At the r²SCAN level, the (100) surface of FeIrPt6 (I4/mmm) (7.7 Å film) shows a density of states within about 0.2 eV of the Fermi level of 0.988 states/eV per atom, a spin polarisation near the Fermi level of 1.33 % and a largest spin moment on one atom of 3.587 μB. At the rMS-RPBEl level, the (100) surface of Mg2LaZn2 (I4/mmm) (4.3 Å film) shows a density of states within about 0.2 eV of the Fermi level of 1.030 states/eV per atom.